We ran OFR2 on SrPdZnSn<sub>2</sub> (P4/nmm, No. 129) and found that its computed band-gap energy is 0.00 eV. We ran DFT (PBEsol) on Pt<sub>2</sub>Al (100) (Pnma, No. 62) (8.1 Å thick film) and found that its electronic density of states near the Fermi level (within about 0.2 eV) is 0.460 states/eV per atom. We ran r²SCAN+SOC on Ta<sub>6</sub>Zn<sub>7</sub> (10-11) (R-3m, No. 166) (4.3 Å thick film) and found that its electronic density of states near the Fermi level (within about 0.2 eV) is 0.784 states/eV per atom. When a sheet of SnI2O6F2 (P21) (1 layer) is calculated with HISS, the EA is 2.95 eV. When F<sub>S</sub> (site 1 of 3) in Sr<sub>2</sub>Hf<sub>3</sub>S<sub>8</sub> (C2/m, No. 12) (substituted fraction x = 1/16) is calculated with DFT (PBEsol), the substitutional energy is -1.32 eV. When the (11-20) surface of Pd2Cu7 (P-31m) (4.5 Å film) is calculated with r²SCAN+SOC, the vacuum work function is 4.69 eV. We ran hybrid DFT (HSE06) on neutral Al<sub>i</sub> in Ga<sub>2</sub>Al<sub>3</sub> (R-3m, No. 166) (simulation box of 65 atoms) and found that its electronic density of states near the Fermi level (within about 0.4 eV) is 0.320 states/eV per atom. When a Na-on-Co substitution in D019 MoCo₃ (P6₃/mmc) (1 in 18) is calculated with DFT (r2SCAN) (remark: doubtful), the electronic density of states near the Fermi level (within about 0.4 eV) is 0.771 states/eV per atom, the spin polarization near the Fermi level is -4.58 %, the M<sub>tot</sub> per cell is 9.443 μB and the largest on-site spin moment is 1.130 μB. When Pt<sub>5</sub>Al (110) (P4/mmm, No. 123) (5.9 Å thick film) is calculated with mBEEF, the electronic density of states near the Fermi level (within about 0.2 eV) is 1.048 states/eV per atom. We ran HISS on InAlSe<sub>2</sub> (11-20) (R3m, No. 160) (5.6 Å thick film) and found that its EA is 3.92 eV. We ran DFT (r2SCAN) on ScZn<sub>2</sub> (P6<sub>3</sub>/mmc, No. 194) and found that its V/N is 16.5 Å3/atom. When the (110) surface of La4AgIn (P4/mmm) (11.1 Å film) is calculated with r²SCAN+D3(BJ)-ATM, the electronic density of states near the Fermi level (within about 0.2 eV) is 1.120 states/eV per atom. We ran DFT (r2SCAN) on Y<sub>5</sub>ZrSb<sub>6</sub> (C2/m, No. 12) and found that its shortest interatomic distance d<sub>min</sub> is 2.986 Å. We ran MACE-MPA-0 (machine-learned potential) on Y<sub>5</sub>Ga<sub>3</sub>Ge (Cm, No. 8) and found that its bulk modulus K is 61 GPa. When BiFeO<sub>3</sub> (R-3, No. 148) is calculated with PBEsol+DMFT, the maximum dynamically screened moment of a d shell in the paramagnetic state is 4.672 μB and the maximum equal-time d-shell moment is 4.704 μB. When the (100) surface of Mg5In (Amm2) (8.1 Å film) is calculated with TM (remark: doubtful), the electronic density of states near the Fermi level (within about 0.2 eV) is 0.368 states/eV per atom. We ran HSE06+D3(BJ) on an ultrathin sheet of Hf<sub>2</sub>VS<sub>4</sub>Se<sub>2</sub> (C2/m, No. 12) (2L) (remark: doubtful) and found that its computed band-gap energy is 0.53 eV. We ran hybrid DFT (HSE06) on neutral H<sub>i</sub> in Mg<sub>5</sub>Sc<sub>6</sub>Al (Cmmm, No. 65) (36 atoms per supercell, pure elements as reference) (remark: doubtful: it includes the strain energy of another functional's geometry) and found that its energy of formation is -0.49 eV. When Zn substituting for Tl in Tl2CuNiF6 (P4/mmm) (1 in 6) is calculated with DFT-LDA (remark: not the ground state), the electronic density of states near the Fermi level (within about 0.4 eV) is 0.467 states/eV per atom, the spin polarization near the Fermi level is -46.69 %, the M<sub>tot</sub> per cell is 6.063 μB and the largest on-site spin moment is 1.661 μB. We ran PET-OMat-S (machine-learned potential) on Co2Ni2Cu (P-3m1) and found that its V/N is 11.0 Å3/atom. We ran HISS on Y<sub>4</sub>ScS<sub>4</sub> (110) (I4/m, No. 87) (11.9 Å thick film) and found that its computed band-gap energy is 0.00 eV. We ran DFT (PBEsol) on Ti<sub>3</sub>GeC (110) (Cmcm, No. 63) (6.0 Å thick film) and found that its electronic density of states near the Fermi level (within about 0.2 eV) is 0.941 states/eV per atom. When Rb<sub>2</sub>Na<sub>2</sub>Cu<sub>2</sub>SbP (Pm, No. 6) is calculated with DFT (r2SCAN), the computed band-gap energy is 0.48 eV. When neutral Al<sub>i</sub> in ZrTa<sub>3</sub>Al<sub>2</sub>C<sub>2</sub> (P3m1, No. 156) (32 atoms per supercell, pure elements as reference) is calculated with hybrid DFT (HSE06) (remark: doubtful: it includes the strain energy of another functional's geometry), the energy of formation is 1.42 eV. We ran DFT (PBEsol) on Ag<sub>Pb</sub> in Na<sub>2</sub>PbI<sub>4</sub> (Cmmm, No. 65) (substituted fraction x = 1/4) and found that its M<sub>tot</sub> per cell is 1 μB and its largest on-site spin moment is 0.198 μB. We ran SevenNet-0 (machine-learned potential) on the (10-11) surface of Nb7Rh6 (R-3m) (13.3 Å film) and found that its specific surface energy is 2.09 J m⁻². When the (010) surface of Ni3Cu (C2/m) (4.9 Å film) is calculated with DFT (r2SCAN), the specific surface energy is 2.37 J m⁻². We ran r²SCAN+rVV10 on Si substituting for Bi in a sheet of SrBiSe2F (1 in 4) and found that its M<sub>tot</sub> per cell is 1 μB and its largest on-site spin moment is 0.278 μB. We ran r²SCAN+D3(BJ) on Sn<sub>As</sub> (6-fold site) in BaAs<sub>2</sub>O<sub>6</sub> (C2/c, No. 15) (substituted fraction x = 1/8) and found that its M<sub>tot</sub> per cell is 1 μB and its largest on-site spin moment is 0.108 μB. When CaPtSiGe<sub>2</sub> (100) (I4mm, No. 107) (13.1 Å thick film) is calculated with DFT (r2SCAN), the specific surface energy is 0.81 J m⁻². When Sc<sub>2</sub>ZrO (P6<sub>3</sub>/mmc, No. 194) is calculated with hybrid DFT (HSE06) (remark: doubtful: it includes the strain energy of another functional's geometry), the formation energy from the elements is -1.51 eV per atom. We ran WC on TaWSi (Pnma, No. 62) and found that its electronic density of states near the Fermi level (within about 0.4 eV) is 0.598 states/eV per atom.